formula & system & method & remark & result \\
\hline
gaseous SbOBr3 & name: tribromooxoantimony & B2GP-PLYP-D3(BJ)//ωB97X-D3(BJ) & not checked against measurements & vertical IP 10.50 eV; AIE 9.87 eV; electron affinity at the fixed neutral geometry 2.08 eV; electron affinity (adiabatic) 3.18 eV; vertical detachment energy (VDE) of the anion 3.90 eV \\
gaseous SeOBr2 & name: dibromooxoselenium & ωB97M-V//ωB97X-D3(BJ) & not checked against measurements & vertical IP 10.46 eV; AIE 10.31 eV; electron affinity at the fixed neutral geometry 1.40 eV; electron affinity (adiabatic) 2.98 eV; vertical detachment energy (VDE) of the anion 4.63 eV \\
gaseous CoS & name: cobalt monosulfide & CCSD(T)//ωB97X-D3(BJ) & not checked against measurements & vertical IP 8.36 eV; AIE 8.38 eV; electron affinity at the fixed neutral geometry 1.62 eV \\
gaseous Ga(tBu)2 & name: bis(tert-butyl)gallium & ωB97M-V//ωB97X-D3(BJ) & not checked against measurements & vertical IP 6.42 eV; AIE 5.55 eV; electron affinity at the fixed neutral geometry 0.77 eV; electron affinity (adiabatic) 1.19 eV; vertical detachment energy (VDE) of the anion 1.48 eV \\
gaseous ReOCl3 & name: trichlorooxorhenium & CCSD(T)//ωB97X-D3(BJ) & not checked against measurements & vertical IP 8.97 eV; AIE 8.85 eV; electron affinity at the fixed neutral geometry 2.36 eV; electron affinity (adiabatic) 2.69 eV; vertical detachment energy (VDE) of the anion 2.95 eV \\
gaseous RuS2 & name: ruthenium disulfide & B2GP-PLYP-D3(BJ)//ωB97X-D3(BJ) & not checked against measurements; the double hybrid and the other functionals disagree; a ground state's spin is unsure; spin-contaminated; an electronic state is unsure & vertical IP 9.42 eV \\
gaseous MeOH & name: methanol & PBE0-D3(BJ)//ωB97X-D3(BJ) & - & vertical IP 10.82 eV; AIE 10.48 eV \\
gaseous HfCpBr3 & name: tribromo(cyclopentadienyl)hafnium & ωB97M-V//ωB97X-D3(BJ) & not checked against measurements & vertical IP 9.60 eV; AIE 9.23 eV; electron affinity at the fixed neutral geometry 0.62 eV; electron affinity (adiabatic) 0.99 eV; vertical detachment energy (VDE) of the anion 1.34 eV \\